{"formula": "AgCd2AlSe4", "sg": "Cm", "case": "-3% uniaxial strain along [100]", "xc": "PET-OMat-S (machine-learned potential)", "strain energy [meV per atom]": 3.271, "uniaxial stress (tension positive) [GPa]": -1.205}
{"formula": "Al2CuNi", "sg": "Imm2, #44", "case": "(001)-plane biaxial strain: +1%", "xc": "PET-OMat-S (machine-learned potential)", "strain energy [meV per atom]": 2.061, "average in-plane stress (σ_xx + σ_yy)/2 (tensile > 0) [GPa]": 2.430}
{"formula": "Tl4CdP4Se", "sg": "R3m, #160", "case": "uniaxial strain ∥ [1-100]: +2.4%", "xc": "r²SCAN", "strain energy [meV per atom]": 3.246, "uniaxial stress (tension positive) [GPa]": 1.629}
{"formula": "calcite-type manganese carbonate", "case": "ε = +2% along [0001], all other strain components zero", "xc": "MACE-MPA-0 (machine-learned potential)", "strain energy [meV per atom]": 1.745, "uniaxial stress (tension positive) [GPa]": 2.486}
{"formula": "Na2Sc2As2O", "sg": "I4/mmm", "case": "+3.6% uniaxial strain along [001], other dimensions held", "xc": "SevenNet-l3i5 (machine-learned potential)", "strain energy [meV per atom]": 5.457, "uniaxial stress (tension positive) [GPa]": 2.092}
{"formula": "niobium arsenide (NbAs)", "sg": "I4_1md, #109", "case": "uniaxial strain ∥ [110]: -1.5%", "xc": "PET-OMat-S (machine-learned potential)", "strain energy [meV per atom]": 4.005, "uniaxial stress (tension positive) [GPa]": -4.746}
{"formula": "Bi8Te3", "sg": "R-3m, #166", "case": "uniaxial strain ∥ [0001]: -2%", "xc": "rev-vdW-DF2", "strain energy [meV per atom]": 1.311, "uniaxial stress (tension positive) [GPa]": -0.606}
{"formula": "Al2B3As3Sb2", "sg": "Imm2", "case": "+2% uniaxial strain along [010]", "xc": "PET-OMat-S (machine-learned potential)", "strain energy [meV per atom]": 2.949, "uniaxial stress (tension positive) [GPa]": 2.414}
{"formula": "indium bismuthide (InBi)", "sg": "P4/nmm, #129", "case": "ε = +2% along [110], all other strain components zero", "xc": "MACE-MPA-0 (machine-learned potential)", "strain energy [meV per atom]": 1.585, "uniaxial stress (tension positive) [GPa]": 0.805}
{"formula": "ZnCd3Mg2O6", "sg": "P2/m, #10", "case": "uniaxial strain ∥ [010]: -0.5%", "xc": "GGA-PBEsol", "strain energy [meV per atom]": 0.173, "uniaxial stress (tension positive) [GPa]": -0.827}
{"formula": "Hg5S2Te3", "sg": "I-4m2, #119", "case": "[001], [110] shear strain component = +3.38%", "xc": "Stillinger-Weber (force field)", "strain energy [meV per atom]": 2.238, "τ [GPa]": 0.710}
{"formula": "Ni2PtCo3", "sg": "I4_1/amd, #141", "case": "(001)-plane biaxial strain: +2.4%, cell clamped out of plane", "xc": "PET-OMat-S (machine-learned potential)", "strain energy [meV per atom]": 15.86, "average in-plane stress (σ_xx + σ_yy)/2 (tensile > 0) [GPa]": 8.791}
{"formula": "Mo2O2ICl7", "sg": "P1, #1", "case": "(100)-plane biaxial strain: -0.75%", "xc": "rev-vdW-DF2", "strain energy [meV per atom]": 0.649, "average in-plane stress (σ_xx + σ_yy)/2 (tensile > 0) [GPa]": -0.390}
{"formula": "Si3Ge6C", "sg": "R3m, #160", "case": "uniaxial strain ∥ [0001]: +1%", "xc": "PET-OMat-S (machine-learned potential)", "strain energy [meV per atom]": 0.979, "uniaxial stress (tension positive) [GPa]": 1.539}
{"formula": "MnBa2P2O8", "sg": "C2/m, #12", "case": "(001)-plane biaxial strain: +0.8%", "xc": "CHGNet 0.3.0 (machine-learned potential)", "strain energy [meV per atom]": 0.697, "average in-plane stress (σ_xx + σ_yy)/2 (tensile > 0) [GPa]": 0.797}
{"formula": "URbO3Cl", "sg": "P2_1/m, #11", "case": "ε = +3% along [100], all other strain components zero", "xc": "r²SCAN", "strain energy [meV per atom]": 2.770, "uniaxial stress (tension positive) [GPa]": 1.345}
{"formula": "Sn4GeTe5", "sg": "I4/mmm", "case": "+1.5% uniaxial strain along [001]", "xc": "r²SCAN", "strain energy [meV per atom]": 2.463, "uniaxial stress (tension positive) [GPa]": 1.690}
{"formula": "Mg4IrPtAl2", "sg": "P-6m2", "case": "+2% biaxial strain in the (0001) plane", "xc": "PET-OMAD-S (machine-learned potential)", "strain energy [meV per atom]": 9.393, "average in-plane stress (σ_xx + σ_yy)/2 (tensile > 0) [GPa]": 4.165}
{"formula": "ZnCa2NSb", "sg": "P2_1/m, #11", "case": "(100)-plane biaxial strain: +0.5%", "xc": "optB88-vdW", "strain energy [meV per atom]": 0.383, "average in-plane stress (σ_xx + σ_yy)/2 (tensile > 0) [GPa]": 0.552}
{"formula": "delta′-niobium nitride", "sg": "P6_3/mmc, #194", "case": "uniaxial strain ∥ [11-20]: +3%", "xc": "PET-OMat-S (machine-learned potential)", "strain energy [meV per atom]": 12.28, "uniaxial stress (tension positive) [GPa]": 11.75}
{"formula": "C10H14O4Pt", "sg": "P-1, #2", "case": "(001)-plane biaxial strain: -2.4%, cell clamped out of plane", "xc": "rVV10", "strain energy [meV per atom]": 1.396, "average in-plane stress (σ_xx + σ_yy)/2 (tensile > 0) [GPa]": -1.138}
{"formula": "VPt3", "sg": "Pm-3m", "case": "+3% biaxial strain in the (001) plane", "xc": "CHGNet 0.3.0 (machine-learned potential)", "strain energy [meV per atom]": 8.553, "average in-plane stress (σ_xx + σ_yy)/2 (tensile > 0) [GPa]": 3.003}
{"formula": "GaMo4Te4Se4", "sg": "F-43m, #216", "case": "(001)-plane biaxial strain: +0.75%", "xc": "PET-OMat-S (machine-learned potential)", "strain energy [meV per atom]": 1.020, "average in-plane stress (σ_xx + σ_yy)/2 (tensile > 0) [GPa]": 0.865}
{"formula": "Zr6CN5", "sg": "C2/m, #12", "case": "uniaxial strain ∥ [010]: -2%", "xc": "SevenNet-0 (machine-learned potential)", "strain energy [meV per atom]": 4.073, "uniaxial stress (tension positive) [GPa]": -5.259}